DFT results

formula & functional & result \\
\hline
CdCN2 (01-12)/SnO (001) interface & r2SCAN+rVV10 with HSE06 band edges & barrier height for holes going from CdCN2 to SnO -1.03 eV; barrier height for electrons going from SnO to CdCN2 2.33 eV \\
I-4 ZnGa2S4(100) on P21/c TaON(100) & r2SCAN+rVV10 with HSE06 band edges & barrier height for holes going from ZnGa2S4 to TaON 0.742 eV; barrier height for electrons going from TaON to ZnGa2S4 1.24 eV \\
tetragonal GeO2 (100)/ThOS (001) interface & r2SCAN+rVV10 with HSE06 band edges & barrier height for holes going from GeO2 to ThOS -2.57 eV; barrier height for electrons going from ThOS to GeO2 -0.669 eV \\
R-3m LaSb5O12(10-14) on Fm-3m NaBr(110) & r2SCAN+rVV10 with HSE06 band edges & barrier height for holes going from LaSb5O12 to NaBr -0.711 eV; barrier height for electrons going from NaBr to LaSb5O12 -1.34 eV \\
K2S (111)/Ge (111) interface & r2SCAN+rVV10 with HSE06 band edges & barrier height for holes going from K2S to Ge -1.77 eV; barrier height for electrons going from Ge to K2S 0.919 eV \\
Ba2ZrO4 (001)/AlAs (110) interface & r2SCAN+rVV10 with HSE06 band edges & barrier height for holes going from Ba2ZrO4 to AlAs -1.44 eV; barrier height for electrons going from AlAs to Ba2ZrO4 1.19 eV \\
GeF2 (011)/NaI (100) interface & r2SCAN+rVV10 with HSE06 band edges & barrier height for holes going from GeF2 to NaI -1.20 eV; barrier height for electrons going from NaI to GeF2 -0.523 eV \\
SrCN2 (01-12)/cubic LaAlO3 (110) interface & r2SCAN+rVV10 with HSE06 band edges & barrier height for holes going from SrCN2 to LaAlO3 0.169 eV; barrier height for electrons going from LaAlO3 to SrCN2 -0.292 eV \\